Calculated properties

| formula | space group | functional | result |
|---|---|---|---|
| La3SiN4F | Pnma | r²SCAN | average vibrational frequency of the lanthanum atoms 129 cm⁻¹; average vibrational frequency of the silicon atoms 530 cm⁻¹; average vibrational frequency of the nitrogen atoms 458 cm⁻¹; average vibrational frequency of the fluorine atoms 207 cm⁻¹ |
| copper manganese hafnium sulfide CuMnHfS₄ | Imma, no. 74 | r²SCAN | average vibrational frequency of the copper atoms 127 cm⁻¹; average vibrational frequency of the manganese atoms 171 cm⁻¹; average vibrational frequency of the hafnium atoms 101 cm⁻¹; average vibrational frequency of the sulfur atoms 251 cm⁻¹ |
| SrC₂-II | C2/c, no. 15 | r²SCAN | average vibrational frequency of the strontium atoms 118 cm⁻¹; average vibrational frequency of the carbon atoms 513 cm⁻¹ |
| silver cobalt fluoride Ag₆CoF₁₂ | P-1, no. 2 | r²SCAN+U | average phonon frequency ⟨ω⟩ 189 cm⁻¹; ΘD from the first moment of the phonon DOS 363 K; widest gap in the phonon density of states 51 cm⁻¹; zero-point vibrational energy (ZPVE) 35.2 meV atom⁻¹; specific heat capacity at constant volume cV (T = 298 K) 0.464 J/(g K) |
| CuAl3P2Se2 | P-4m2 | r²SCAN | average vibrational frequency of the copper atoms 120 cm⁻¹; average vibrational frequency of the aluminum atoms 308 cm⁻¹; average vibrational frequency of the phosphorus atoms 305 cm⁻¹; average vibrational frequency of the selenium atoms 162 cm⁻¹ |
| ordered Mg₀.₇₅Hg₀.₂₅O | Cmmm, no. 65 | r²SCAN | average vibrational frequency of the magnesium atoms 292 cm⁻¹; average vibrational frequency of the mercury atoms 101 cm⁻¹; average vibrational frequency of the oxygen atoms 370 cm⁻¹ |
| copper tungsten oxide Cu₂WO₄ | P-1, no. 2 | r²SCAN | average vibrational frequency of the copper atoms 151 cm⁻¹; average vibrational frequency of the tungsten atoms 185 cm⁻¹; average vibrational frequency of the oxygen atoms 469 cm⁻¹ |
| intermetallic Sr₂Sn | Pnma, no. 62 | r²SCAN | average vibrational frequency of the strontium atoms 93 cm⁻¹; average vibrational frequency of the tin atoms 87 cm⁻¹ |